AgCrP₂Se₆, freestanding sheet, +3.6% uniaxial strain in its plane, at right angles to a shortest lattice vector / HSE / net magnetic moment μ 0.30 μ_B/atom
ordered Ge₀.₂₅Si₀.₇₅O₂ [No. 47] / vdW-DF-cx / m_e* 0.43 m_e